DFT results

| Crystal | System | Functional | Remark | Result |
|---|---|---|---|---|
| Si(100)-(2×1), with one H on each dimer atom | reaction Si-H* + MoOF4 → Si-F* + MoHOF3, 1.18 nm² cell | r²SCAN+rVV10 | - | Si-F distance of the bond formed in the reaction, in the product geometry 1.61 Å |
| amorphous InZnO_x (In/Zn = 1/3) | O atom (bonded to 3 Zn; 2.72 Å from the defect) at interstitial H (charge +1; as a hydroxyl; nearest metals Zn at 2.3 Å, In at 2.7 Å, Zn at 2.7 Å, Zn at 2.8 Å and In at 2.8 Å) | HSE06 on r²SCAN geometries | such values missed their lab check; a learned potential made the glass | ¹⁷O C_Q 4.25 MHz |